Q: What does PBEsol give for Ti substituting for In in PdIn (Pm-3m) (25% Ti)?
A: The density of electronic states g(E) within roughly 0.4 eV on either side of the Fermi level is 0.791 states/eV per atom and the spin polarization P close to the Fermi level is 19.98 %.